Calculated properties

When BaPb₃ (space group R3̄m) (+1% uniaxial strain parallel to [0001]) is calculated with PET-MAD-S 1.6 (machine-learned potential), the E_strain is 0.469 meV atom⁻¹ and the uniaxial stress σ (positive in tension) is 0.446 GPa. When V₂Te₃ (space group R3̄) (+2% (0001) biaxial strain) is calculated with PET-OMat-S (machine-learned potential), the E_strain is 4.450 meV atom⁻¹ and the mean in-plane stress (negative in compression) is 1.393 GPa.